First-principles data

| formula | space group | method | calculated electronic band gap [eV] |
|---|---|---|---|
| monoclinic Al3InO6 | Pc | GGA-PBE | 3.3 |
| Sc3AlN4 | Pm-3m | HSE | 1.5 |